Task: estimate the RPBE result for a single Ta adatom at a close-packed step on the Ni(100) surface (remark: the same calculation in r2SCAN+rVV10 missed its lab check on barriers; the adatom is metastable, as it's lower once it enters or rearranges the surface).
Answer: hop barrier on the terrace at the top of the step 1.082 eV, migration barrier along the step bottom, by hopping 0.505 eV, Ea for step descent by hopping (initial state at the upper step edge) 1.918 eV, EES (hopping), descent saddle relative to terrace saddle 1.034 eV, step-down diffusion barrier via atomic exchange, relative to the upper-edge site 0.423 eV and Ehrlich–Schwoebel barrier for exchange (step-descent saddle energy minus terrace saddle energy) -0.461 eV